Simulation summary

Task: estimate the LAK ΔSCF on r²SCAN geometries result for a Ga atom (neighbours O at 1.84, 1.85 and 1.86 Å; H at 1.56 Å; nearest metal Ga at 3.13 Å; 1.56 Å from the defect) at an O vacancy holding two H (charge 0; as two H on metals; the missing O was bonded to 1 In and 2 Ga; nearest metals Ga at 2.0 Å, In at 2.1 Å, Ga at 2.5 Å, In at 3.0 Å and Ga at 3.4 Å) in amorphous In-Ga-Zn oxide (In:Ga:Zn = 2:3:1) (remark: not checked against measurements; a learned potential made the glass).
Answer: core-level Ga 2p binding-energy shift (relative to its element's mean in the defect-free film) -0.42 eV

Q: What does LAK ΔSCF on r²SCAN geometries give for a Ga atom (with a share of the trapped electrons; neighbours O at 1.90, 1.91 and 1.96 Å; nearest metal In at 2.80 Å; 1.46 Å from the defect) at an O vacancy holding one H (charge -1; as H on metal; the missing O was bonded to 1 In, 1 Ga and 1 Zn; nearest metals Ga at 1.5 Å, In at 1.8 Å, Zn at 2.1 Å, In at 3.6 Å and In at 3.6 Å) in amorphous oxide with a metal composition of In:Ga:Zn = 2:1:1 (remark: not checked against measurements; a learned potential made the glass; it may ionize in a larger cell; metals trap two of the electrons, and in HSE06 such forms are almost never as stable as charge +1; without the cell's charged background, about 0.2 eV higher per unit of positive charge)?
A: The core-level Ga 2p binding-energy shift (relative to its element's mean in the defect-free film) is -0.74 eV.

Task: estimate the LAK ΔSCF on r²SCAN geometries result for a Ga atom (neighbours O at 1.90, 1.91, 1.92, 1.98 and 2.14 Å; nearest metal Zn at 2.78 Å) in amorphous oxide with a metal composition of In:Ga:Zn = 2:1:3 (pristine, quenched model 7) (remark: not checked against measurements; a learned potential made the glass).
Answer: core-level Ga 2p binding-energy shift (relative to its element's mean in the defect-free film) 0.15 eV

Q: What does LAK ΔSCF on r²SCAN geometries give for a Ga atom (neighbours O at 1.83, 1.86 and 1.91 Å; H at 1.60 Å; nearest metal In at 2.94 Å; 1.6 Å from the defect) at an O vacancy with one H 2.0 Å away (charge -1; as H on metal; the missing O was bonded to 3 In and 1 Ga; the metals nearest to the vacant site are Ga at 1.8 Å, In at 1.8 Å, In at 2.2 Å, In at 2.4 Å and Ga at 3.8 Å) in amorphous oxide with a metal composition of In:Ga:Zn = 3:2:1 (remark: not checked against measurements; a learned potential made the glass; it may ionize in a larger cell; metals trap two of the electrons, and in HSE06 such forms are almost never as stable as charge +1; without the cell's charged background, about 0.2 eV higher per unit of positive charge)?
A: The core-level Ga 2p binding-energy shift (relative to its element's mean in the defect-free film) is -0.41 eV.

Task: estimate the HSE06 ΔSCF result for a Ga atom (bonded to 4 O at 1.85 to 1.92 Å; 2.8 Å from the defect's centre; 1.2 Å into the amorphous In3GaZn2O8 from the interface) at an O vacancy with added H (charge +1; 0.8 Å into the amorphous In3GaZn2O8 from the interface) in a stack of amorphous Al2O3 on amorphous In3GaZn2O8 (remark: atoms' shifts narrowly missed their lab check; one small model of the interface).
Answer: core-level Ga 2p binding-energy shift (relative to the mean line inside the amorphous In3GaZn2O8 without the defect) 0.83 eV

Task: estimate the HSE06 ΔSCF on r²SCAN geometries result for a Ga atom (with a share of the trapped electrons; neighbours O at 1.90, 1.98 and 1.98 Å; nearest metal Zn at 2.42 Å; 1.75 Å from the defect) at an O vacancy with one H 2.2 Å away (charge -1; as H on metal; the missing O was bonded to 1 In, 1 Ga and 2 Zn; the metals nearest to the vacant site are Ga at 1.7 Å, Zn at 1.8 Å, Zn at 2.3 Å, In at 2.4 Å and Zn at 2.9 Å) in a-InGaZnO4 cooled at a rate of 3 × 10¹² K/s (remark: not checked against measurements; a learned potential made the glass; metals trap two of the electrons, and in HSE06 such forms are almost never as stable as charge +1; without the cell's charged background, about 0.2 eV higher per unit of positive charge).
Answer: core-level Ga 2p binding-energy shift (relative to its element's mean in the defect-free film) -0.33 eV

Q: What does r²SCAN ΔSCF give for a Ga atom (with a share of the trapped electrons; neighbours O at 1.89, 1.91 and 1.94 Å; nearest metal Zn at 2.56 Å; 1.51 Å from the defect) at an O vacancy with one H 2.1 Å away (charge -1; as H on metal; the missing O was bonded to 1 Ga and 2 Zn; the metals nearest to the vacant site are Ga at 1.5 Å, Zn at 1.6 Å, Zn at 1.9 Å, Ga at 3.3 Å and Zn at 3.4 Å) in amorphous oxide with a metal composition of In:Ga:Zn = 1:1:4 (remark: not checked against measurements; a learned potential made the glass; it may ionize in a larger cell; metals trap two of the electrons, and in HSE06 such forms are almost never as stable as charge +1; without the cell's charged background, about 0.2 eV higher per unit of positive charge)?
A: The core-level Ga 2p binding-energy shift (relative to its element's mean in the defect-free film) is -0.30 eV.

Q: What does r²SCAN ΔSCF on HSE06 geometries give for a Ga atom (bonded to 1 O at 1.89 Å and 3 N at 1.89 to 1.95 Å; bonded to the added O; 1.5 Å into the GaN from the interface at the N face (000-1) of GaN) at an N dangling bond (backed by three Ga) with O in place of the N (charge 0; 1.1 Å into the GaN from the interface at the N face (000-1) of GaN) in a stack of SiO2 on polar GaN surfaces (remark: atoms' shifts narrowly missed their lab check; one small model of the interface)?
A: The core-level Ga 2p binding-energy shift (relative to the same atom without the defect) is 0.20 eV.

Task: estimate the HSE06 ΔSCF on r²SCAN geometries result for a Ga atom (neighbours O at 1.82, 1.86 and 1.87 Å; H at 1.55 Å; nearest metal Ga at 3.03 Å; 1.55 Å from the defect) at an O vacancy holding two H (charge 0; as two H on metals; the missing O was bonded to 2 In and 2 Ga; nearest metals Ga at 1.8 Å, In at 2.3 Å, Ga at 2.5 Å, In at 2.6 Å and Ga at 3.5 Å) in In-Ga-O in the amorphous phase (In:Ga at. ratio 3:1) (remark: not checked against measurements; a learned potential made the glass).
Answer: core-level Ga 2p binding-energy shift (relative to its element's mean in the defect-free film) -0.16 eV

Q: What does r²SCAN ΔSCF give for a Ga atom (with a share of the trapped electrons; neighbours O at 1.85, 1.88 and 1.92 Å; nearest metal Ga at 2.42 Å; 2.95 Å from the defect) at interstitial H (charge -1; as a hydroxyl; nearest metals Ga at 2.4 Å, Ga at 2.5 Å, Ga at 2.8 Å, Ga at 3.0 Å and Ga at 3.0 Å) in amorphous Ga2O3 (remark: not checked against measurements; a learned potential made the glass; metals trap two of the electrons; includes a lasting rearrangement of the glass; without the cell's charged background, about 0.2 eV higher per unit of positive charge)?
A: The core-level Ga 2p binding-energy shift (relative to its element's mean in the defect-free film) is -0.01 eV.

Task: estimate the LAK ΔSCF on r²SCAN geometries result for a Ga atom (with a share of the trapped electrons; neighbours O at 1.88, 1.91, 1.95 and 2.11 Å; nearest metal Ga at 2.49 Å; 2.09 Å from the defect) at an O vacancy holding one H (charge -1; as H on metal; the missing O was bonded to 2 In and 2 Ga; nearest metals In at 1.9 Å, Ga at 2.1 Å, In at 2.2 Å, Ga at 2.3 Å and Ga at 3.4 Å) in In-Ga-O in the amorphous phase (In:Ga at. ratio 2:1) (remark: not checked against measurements; a learned potential made the glass; it may ionize in a larger cell; metals trap two of the electrons, and in HSE06 such forms are almost never as stable as charge +1; includes a lasting rearrangement of the glass; without the cell's charged background, about 0.2 eV higher per unit of positive charge).
Answer: core-level Ga 2p binding-energy shift (relative to its element's mean in the defect-free film) -0.59 eV

Q: What does HSE06 ΔSCF on r²SCAN geometries give for a Ga atom (neighbours O at 1.88, 1.88, 1.89 and 1.95 Å; nearest metal Zn at 3.02 Å; 2.27 Å from the defect) at an O vacancy (charge +2; the missing O was bonded to 1 Ga and 2 Zn; nearest metals Ga at 2.3 Å, Zn at 2.4 Å, Zn at 2.9 Å, Ga at 2.9 Å and Ga at 3.1 Å) in amorphous Ga-Zn oxide (Ga:Zn = 1:1) (remark: not checked against measurements; a learned potential made the glass; without the cell's charged background, about 0.2 eV higher per unit of positive charge)?
A: The core-level Ga 2p binding-energy shift (relative to its element's mean in the defect-free film) is 1.27 eV.

Task: estimate the LAK ΔSCF on r²SCAN geometries result for a Ga atom (with a share of the trapped electrons; neighbours O at 1.89, 1.90 and 1.95 Å; nearest metal Zn at 2.34 Å; 1.94 Å from the defect) at an O vacancy (charge 0; the missing O was bonded to 2 Ga and 1 Zn; nearest metals Zn at 1.5 Å, Ga at 1.9 Å, Ga at 2.4 Å, Ga at 2.9 Å and Zn at 3.2 Å) in Ga-Zn-O in the amorphous phase (Ga:Zn at. ratio 1:2) (remark: not checked against measurements; a learned potential made the glass; includes a lasting rearrangement of the glass).
Answer: core-level Ga 2p binding-energy shift (relative to its element's mean in the defect-free film) -1.02 eV

Task: estimate the HSE06 ΔSCF on r²SCAN geometries result for a Ga atom (with a share of the trapped electrons; neighbours O at 1.88, 1.91, 2.04 and 2.12 Å; nearest metal In at 2.75 Å; 2.75 Å from the defect) at interstitial H (charge -1; as a hydroxyl; nearest metals Zn at 2.4 Å, Zn at 2.4 Å, Zn at 2.4 Å, Ga at 2.6 Å and In at 2.7 Å) in amorphous oxide with a metal composition of In:Ga:Zn = 5:1:6 (remark: not checked against measurements; a learned potential made the glass; it may ionize in a larger cell; metals trap two of the electrons, and in HSE06 such forms are almost never as stable as charge +1; includes a lasting rearrangement of the glass; without the cell's charged background, about 0.2 eV higher per unit of positive charge).
Answer: core-level Ga 2p binding-energy shift (relative to its element's mean in the defect-free film) -1.22 eV

Task: estimate the HSE06 ΔSCF result for a Ga atom (bonded to 1 F at 1.84 Å and 3 N at 1.92 to 1.94 Å; bonded to the added F; 1.0 Å into the GaN from the interface at the Ga face (0001) of GaN) at a Ga dangling bond (backed by three N) with added F (charge 0; 0.2 Å into the GaN from the interface at the Ga face (0001) of GaN) in a stack of Al2SiO5-covered GaN(0001) (remark: atoms' shifts narrowly missed their lab check; one small model of the interface).
Answer: core-level Ga 2p binding-energy shift (relative to the same atom without the defect) 0.78 eV

Task: estimate the LAK ΔSCF on r²SCAN geometries result for a Ga atom (with a share of the trapped electrons; neighbours O at 1.94, 1.97 and 2.06 Å; nearest metal Zn at 2.44 Å; 3.0 Å from the defect) at interstitial H (charge -1; as a hydroxyl; nearest metals Ga at 2.4 Å, Zn at 2.7 Å, Ga at 2.7 Å, Ga at 3.0 Å and Zn at 3.1 Å) in amorphous Ga-Zn oxide (Ga:Zn = 2:1) (remark: not checked against measurements; a learned potential made the glass; metals trap two of the electrons; without the cell's charged background, about 0.2 eV higher per unit of positive charge).
Answer: core-level Ga 2p binding-energy shift (relative to its element's mean in the defect-free film) -0.46 eV